compound  system  functional  remark  result
one F atom replacing one O atom in amorphous In-Zn oxide (In:Zn atomic ratio 1:1)  in place of an O atom that was bonded to Zn at 1.87 and 1.95 Å and In at 2.03 Å, Fermi level at the bottom of the conduction band, with 1/2 F₂ and 1/2 O₂ as references  HSE06 hybrid DFT  a learned potential made the glass; not checked against measurements; one site in one model  defect formation energy, q = +1 -1.31 eV; defect formation energy, q = -1 -0.41 eV
Al(N(CH3)2)3Cl adsorbed on Al/Ir-terminated IrAl(110)  -  r²SCAN+rVV10//rev-vdW-DF2  the same calculation in rev-vdW-DF2 missed its lab check  formation energy relative to Al(s), CH₄(g), NH₃(g), HCl(g) and H₂(g) 1.45 eV
one F atom replacing one O atom in amorphous In-Ga oxide (In:Ga atomic ratio 3:1)  on O site, pre-defect bond distances 2.01 Å to Ga and 2.07/2.08/2.28 Å to In, EC − EF = 0, w.r.t. ½F₂ and ½O₂  HSE06 hybrid DFT  a learned potential made the glass; not checked against measurements; one site in one model  defect formation energy, q = +1 -0.96 eV
cyclic fragment cyclo[CH₂CH₂CH₂CH₂CH₂CH] on Ru/Si-terminated RuSi(110) with CsCl-type structure  -  RPBE//rev-vdW-DF2  the same calculation in rev-vdW-DF2 missed its lab check  formation energy relative to CH₄(g) and H₂(g) 6.09 eV
CH₃N on the (0001) surface of cobalt  -  RPBE//rev-vdW-DF2  the same calculation in rev-vdW-DF2 missed its lab check  E_f [CH₄(g)/NH₃(g)/H₂(g) reference] 1.24 eV
N_O defect in a-In-Ga-Zn-O with a cation ratio of In:Ga:Zn = 3:1:2  host O site with Ga/Zn/Zn/In neighbours originally at 1.85/2.02/2.05/2.11 Å, EF at CB minimum, w.r.t. ½N₂ and ½O₂  DD-PBE0  a learned potential made the glass; not checked against measurements, and a related check on crystals missed; a single hole may be bound too weakly; one site in one model  defect formation energy, q = 0 4.92 eV
Ir(CH3C(O)CC(CH3)O)(acac)2 adsorbed on Ir(111) precovered with 15.5 Si per nm²  1.61 nm² cell, acac: acetylacetonate  optB88-vdW//rev-vdW-DF2  the same calculation in rev-vdW-DF2 missed its lab check on clean surfaces; an adsorbed state may be short-lived  formation energy ΔEf with respect to solid iridium and gaseous CH₄, H₂O and H₂ 14.20 eV
V_O near the a-HfO₂/a-In₃GaZn₂O₈ interface  1.1 Å from interface 1 in a-HfO₂, coordinated by 2 Hf and 1 Zn, EF at the a-In₃GaZn₂O₈ VBM, chemical potential referenced to O₂ molecules  HISS  one site in one model; a lower structure may be missing; not checked against measurements  formation energy (q = +2) -2.06 eV
C2 on Si-terminated C54-TiSi₂(111)  -  r²SCAN+rVV10//rev-vdW-DF2  the same calculation in rev-vdW-DF2 missed its lab check  formation energy relative to CH₄(g) and H₂(g) 4.09 eV
CH₂OH on the (111) surface of platinum  -  optB88-vdW//rev-vdW-DF2  the same calculation in rev-vdW-DF2 missed its lab check  E_f [CH₄(g)/H₂O(g)/H₂(g) reference] 0.75 eV
Cl_i in a-In-Ga-Zn-O (In:Ga:Zn = 1:1:4)  at a site where it rests at charge -1 as a chloride ion, with Cl bonded to Zn at 2.42 Å, In at 2.60 Å, Zn at 2.71 Å, Fermi level at the conduction band minimum, against ½Cl2  r2SCAN meta-GGA  a learned potential made the glass; not checked against measurements; one site in one model  defect formation energy, q = -1 -1.46 eV
SiH3 adsorbed on Mo(110)  -  r²SCAN+rVV10//rev-vdW-DF2  the same calculation in rev-vdW-DF2 missed its lab check  formation energy relative to SiH₄(g) and H₂(g) -2.36 eV
N on O's site in amorphous In-Ga-Zn oxide (In:Ga:Zn = 1:4:1)  at an O site originally bonded to Ga at 1.81 Å, Ga at 1.93 Å, Ga at 1.94 Å, Fermi level at the conduction band minimum, against ½N2 and ½O2  DD-PBE0  a learned potential made the glass; not checked against measurements, and a related check on crystals missed; one site in one model; includes a lasting rearrangement of the glass  defect formation energy, q = -1 2.48 eV
Al(CH₃)₂ClF adsorbate on RuAl(100), Al-terminated  -  optB88-vdW//rev-vdW-DF2  the same calculation in rev-vdW-DF2 missed its lab check  formation energy relative to Al(s), CH₄(g), HCl(g), HF(g) and H₂(g) -4.34 eV
one N atom replacing one O atom in amorphous Ga-Zn oxide (Ga:Zn atomic ratio 1:2)  on O site, pre-defect bond distances 1.92 Å to Ga and 1.96/1.99/2.09 Å to Zn, EC − EF = 0, w.r.t. ½N₂ and ½O₂  HISS  a learned potential made the glass; not checked against measurements, and a related check on crystals missed; a single hole may be bound too weakly; one site in one model  defect formation energy, q = 0 4.84 eV
CH₃C(C)O adsorbate on Si-terminated RhSi(011) with the MnP structure (lattice axes b < a < c)  -  rev-vdW-DF2  this method missed its lab check  E_f [CH₄(g)/H₂O(g)/H₂(g) reference] 3.12 eV
N_O defect in a-In-Ga-Zn-O with a cation ratio of In:Ga:Zn = 2:1:2  on O site, pre-defect bond distances 1.96 Å to Zn and 2.10/2.18/2.33 Å to In, EC − EF = 0, w.r.t. ½N₂ and ½O₂  HISS  a learned potential made the glass; not checked against measurements, and a related check on crystals missed; a single hole may be bound too weakly; one site in one model; may include the glass's own relaxation  defect formation energy, q = 0 4.82 eV
CH3CH2CH adsorbed on Sc/Si-terminated ScSi(010) (axes c < a < b)  -  RPBE//rev-vdW-DF2  the same calculation in rev-vdW-DF2 missed its lab check  formation energy relative to CH₄(g) and H₂(g) 3.43 eV
atomic Rh adsorbed on Rh(211)  -  r²SCAN+rVV10//rev-vdW-DF2  the same calculation in rev-vdW-DF2 missed its lab check; the slab's lower magnetic state isn't used  E_form relative to bulk Rh 0.39 eV
CH₃NC on the (0001) surface of ruthenium  -  rev-vdW-DF2  this method missed its lab check  E_f [CH₄(g)/NH₃(g)/H₂(g) reference] 1.91 eV
SiF₂N(CH₃)₂ on the mixed nickel/silicon-terminated NiSi (111) surface  -  optB88-vdW//rev-vdW-DF2  the same calculation in rev-vdW-DF2 missed its lab check  E_f vs. CH₄(g), NH₃(g), SiH₄(g), HF(g) and H₂(g) -2.92 eV
F on O's site in amorphous In-Zn oxide (In:Zn = 5:1)  at an O site originally bonded to Zn at 1.87 Å, Zn at 1.91 Å, In at 2.03 Å, Fermi level at the conduction band minimum, against ½F2 and ½O2  HSE06 (relaxed in HSE06)  a learned potential made the glass; not checked against measurements; one site in one model; includes a lasting rearrangement of the glass  defect formation energy, q = -1 0.89 eV
CH3CH adsorbed on Si-terminated NbSi2(10-12)  -  optB88-vdW//rev-vdW-DF2  the same calculation in rev-vdW-DF2 missed its lab check  formation energy relative to CH₄(g) and H₂(g) 1.08 eV
interstitial chlorine in amorphous gallium zinc oxide (Ga:Zn = 5:1)  at a site where it rests at charge -1 as a chloride ion, with Cl bonded to Ga at 2.26 Å, Fermi level at the conduction band minimum, against ½Cl2  HSE06 (relaxed in HSE06)  a learned potential made the glass; not checked against measurements; one site in one model; includes a lasting rearrangement of the glass  defect formation energy, q = -1 -1.62 eV
HfCpN adsorbed on Hf/N-terminated HfN(100)  -  rev-vdW-DF2  this method missed its lab check; the program warned about an electronic state  formation energy ΔEf with respect to solid hafnium and gaseous CH₄, NH₃ and H₂ 3.93 eV
Ni(CH2CHCH2)Cp adsorbed on Al/Ni-terminated NiAl(110) precovered with 0.6 Ni(Cp) per nm²  1.64 nm² surface supercell  rev-vdW-DF2  this method missed its lab check on clean surfaces  formation energy (against Ni(CH2CHCH2)Cp(g)) -0.72 eV
water interstitial (H2O or 2 OH) in amorphous In-Ga-Zn oxide of atomic ratio In:Ga:Zn = 1:2:1  at a site beside a void where it rests at charge 0 as two hydroxyls, with O bonded to Ga at 1.88 Å, Ga at 1.90 Å, and O bonded to Ga at 1.98 Å, Ga at 2.00 Å, Fermi level at the conduction band minimum, against water vapour  HISS  a learned potential made the glass; not checked against measurements, and a related check on crystals missed; without dispersion; one site in one model  defect formation energy, q = 0 -1.21 eV
interstitial H near the interface of amorphous HfO2 on amorphous InGaZnO4  3.7 Å into the amorphous HfO2 from interface 2, bonded to 1 O at charge +1, bonded to 2 Hf at charge -1, Fermi level at the VBM of amorphous InGaZnO4, against H2 molecules  HSE06 hybrid DFT  one site in one model; its depth differs with its charge; not checked against measurements  formation energy (q = -1) 4.38 eV
interstitial oxygen in amorphous In₂O₃  at a site where it rests at charge 0 as a peroxide ion, with O bonded to In at 2.13 Å, In at 2.32 Å, and O bonded to In at 2.18 Å, In at 2.20 Å, In at 2.47 Å, Fermi level at the conduction band minimum, against ½O2  HSE06 hybrid DFT  a learned potential made the glass; not checked against measurements, and a related check on crystals missed; one site in one model  defect formation energy, q = 0 1.20 eV; defect formation energy, q = -2 -0.74 eV
CH₂N on the mixed aluminum/scandium-terminated Al₃Sc (111) surface  -  RPBE//rev-vdW-DF2  the same calculation in rev-vdW-DF2 missed its lab check  E_f [CH₄(g)/NH₃(g)/H₂(g) reference] 1.56 eV
W(CO)2 adsorbed on W(110)  -  RPBE//rev-vdW-DF2  the same calculation in rev-vdW-DF2 missed its lab check  formation energy ΔEf with respect to solid tungsten and gaseous CH₄, H₂O and H₂ 2.87 eV
CH₂CN on the mixed aluminum/cobalt-terminated CoAl (110) surface  -  optB88-vdW//rev-vdW-DF2  the same calculation in rev-vdW-DF2 missed its lab check  E_f [CH₄(g)/NH₃(g)/H₂(g) reference] 2.32 eV